At the r²SCAN+rVV10 level, the band of the torsion of OH bonded to B (one mode per cell) at the reacting site before the step B-O-H* + HfCl4 → B-O-HfCl3* + HCl (earlier: BCl3 binds at O-H and loses Cl as HCl, then H2O replaces the grafted group's Cl with OH, releasing HCl (twice)) on α-cristobalite SiO2(101) with 4.9 single silanols per nm² (1.6 nm² cell) shows a share of the named motion in the band of 77 %.